DFT results

amorphous Al₂O₃ surface bearing 7.2 OH groups per nm², MoCl5 adsorbed on a full inhibitor layer of ethanol (bound by EtOH + OH* → C2H5O* + H2O; 5.4 per nm²), less one molecule per cell,, supercell area of 1.11 nm²; r2SCAN+rVV10 (remark: one patch of a glass that a learned potential made; the slab has a lower form); d_min(Cl_molecule–Al_surface): 2.67 angstrom; h(Mo) of the precursor above the uppermost heavy atom of the unperturbed layer: 0.2 angstrom; total Bader charge of the adsorbed molecule: -0.22 e